DFT results

When the η-Sn4Au (0 0 1) surface (Ccce, #68) (13.0 Å film) is calculated with SevenNet-l3i5 (machine-learned potential), the surface energy is 0.28 J/m². We ran HSE on a Se atom occupying a Te lattice site (site 1 of 2) in orthorhombic CdMgTe2 (Pmc21, #26) (6.25% Se) and found that its lattice constant a is 4.590 Å, its lattice constant b is 7.927 Å, its lattice constant c is 7.492 Å, its mean distance from the doped site to its 4 nearest neighbours is 2.656 Å and its change in volume per atom is -1.407 %. We ran r²SCAN on Pd5Ni2 (I4/mmm) and found that its density of states within about 0.2 eV of the Fermi level is 1.176 states/eV per atom, its spin polarisation near the Fermi level is -57.52 % and its largest spin moment on one atom is 0.848 μB. When triclinic ZnHg2Cd3SbSe5 (P1, #1) (middle pair) is calculated with r2SCAN+D3(BJ) (remark: doubtful: it includes the strain energy of another functional's geometry), the interaction energy of the pair (negative for attraction) is -0.451 eV. We ran r2SCAN+D4 on a Se atom occupying a Bi lattice site in cubic BiK3 (Fm-3m, #225) (1 in 8) (remark: doubtful) and found that its substitution energy is -0.65 eV. When the neutral Lu self-interstitial in rhombohedral LuLa3O6 (R-3, #148) (40-atom cell) is calculated with HSE, the theoretical widest gap near the Fermi level is 4.088 eV, the theoretical gap between filled and empty levels is 0.108 eV, the net spin moment of the cell is 1 μB and the largest spin moment on one atom is 0.037 μB. When the zircon-type CrPrO4 (1 1 0) surface (7.7 Å film) is calculated with GGA-PBEsol, the density of states within about 0.2 eV of the Fermi level is 1.244 states/eV per atom, the spin polarisation near the Fermi level is 99.99 % and the largest spin moment on one atom is 1.831 μB. We ran r2SCAN+rVV10 on a Cd atom occupying a Hg lattice site in orthorhombic HgP2 (Pna21, #33) (12.5% Cd) and found that its theoretical widest gap near the Fermi level is 1.457 eV and its theoretical gap between filled and empty levels is 1.457 eV. When the (110) surface of Mg3Ir2Ag (P4/mmm) (6.7 Å film) is calculated with GGA-PBEsol, the work function is 4.42 eV. We ran r2SCAN+D3(BJ)-ATM on the tetragonal CaBaTe4 (1 0 0) surface (P4/nbm, #125) (13.8 Å film) and found that its theoretical smallest direct gap is 1.340 eV. We ran r²SCAN on the orthorhombic HCdOF (0 1 0) surface (Pmn21, #31) (11.0 Å film) and found that its ionization energy is 7.19 eV. When a neutral Ga-on-Zr antisite defect in tetragonal GaZnZr4 (I422, #97) (24-atom cell, from the pure elements) is calculated with GGA-PBEsol, the formation energy is 0.39 eV. We ran HSE on a Hf atom occupying a Ta lattice site in orthorhombic Pd2Ta (Immm, #71) (1 in 9) and found that its density of states within about 0.4 eV of the Fermi level is 0.458 states/eV per atom. When a neutral B-site vacancy in tetragonal PtRh2LaB (P4/mmm, #123) (30-atom cell, from the pure elements) is calculated with r²SCAN, the formation energy is 0.93 eV. When trigonal Ni5Pd2Co7 (P3m1, #156) is calculated with r²SCAN, the lattice constant a is 2.536 Å and the lattice constant c is 28.62 Å. We ran r²SCAN on an As atom occupying a Te lattice site (3-fold site) in monoclinic HfCu2Rb2Te4 (C2/m, #12) (12.5% As) and found that its lattice constant a is 15.55 Å, its lattice constant b is 4.142 Å, its lattice constant c is 8.576 Å, its mean distance from the doped site to its 3 nearest neighbours is 2.556 Å and its change in volume per atom is -2.454 %. We ran PBEsol+DMFT on a neutral In interstitial in Y3Rh4In7 (P-1) (28-atom cell) and found that its largest lasting moment of a d shell in the paramagnet is 0.061 μB and its largest instantaneous moment of a d shell is 1.158 μB. When a Sb atom occupying a Te lattice site (site 1 of 2) in monoclinic In2Li2STe3 (C2, #5) (1 in 12) is calculated with WC (remark: doubtful: it includes the strain energy of another functional's geometry), the substitution energy is 1.51 eV. When a (100) thin film of Al3Ag4 (about 11 Å thick ({211} on the underlying cubic axes), with Li for the outermost Ag) is calculated with DFT-LDA, the density of states within about 0.2 eV of the Fermi level is 0.297 states/eV per atom. When PdRuF6 (R-3) is calculated with r²SCAN (remark: doubtful: the run may have ended in a false, metastable or unconverged electronic or spin state), the density of states within about 0.4 eV of the Fermi level is 0.371 states/eV per atom. We ran r²SCAN on Sc2PtPd (P4/mmm) and found that its density of states within about 0.4 eV of the Fermi level is 0.602 states/eV per atom. We ran r²SCAN on Mn substituting for Ni in Ni2B (I4/mcm) (1 in 16) and found that its lattice constant a is 4.957 Å, its lattice constant c is 4.222 Å, its mean distance from the doped site to its 15 nearest neighbours is 2.476 Å and its change in volume per atom is 1.368 %. When the orthorhombic CoRuTi2Si2 (1 0 0) surface (Pmn21, #31) (3.8 Å film) is calculated with GGA-PBEsol, the surface energy is 2.49 J/m². When orthorhombic Zn5MnZr6 (Immm, #71) is calculated with GGA-PBEsol, the volume is 17.5 Å³ per atom. We ran HSEsol+SOC on the (110) surface of NbW2Mo (Fm-3m) (9.0 Å film) and found that its theoretical band gap is 0.00 eV. We ran GGA-PBEsol on the (10-10) surface of Au3Cu2Zn3 (P-62m) (18.1 Å film) and found that its surface energy is 1.20 J/m². We ran SOGGA on a Ge atom occupying a Ni lattice site in cubic NiTi2 (Fd-3m, #227) (1 in 8) and found that its density of states within about 0.4 eV of the Fermi level is 1.352 states/eV per atom. When trigonal GaIr3Sc2 (P-3m1, #164) is calculated with r2SCAN+SOC, the density of states within about 0.4 eV of the Fermi level is 0.200 states/eV per atom. When monoclinic AlGaInCoIr2Ti3 (Pm, #6) is calculated with GGA-PBEsol, the formation energy is -0.66 eV per atom. When tetragonal Mg2KCsAs2 (P4mm, #99) is calculated with r²SCAN, the volume is 29.5 Å³ per atom. We ran SG4 on a neutral Cd-site vacancy in monoclinic Zn2CdRb2S4 (C2/m, #12) (36-atom cell, from the pure elements) (remark: doubtful: it includes the strain energy of another functional's geometry) and found that its formation energy is 3.24 eV. We ran r2SCAN+rVV10 on Ni3CuAl2 (P4/mmm) and found that its density of states within about 0.2 eV of the Fermi level is 0.491 states/eV per atom.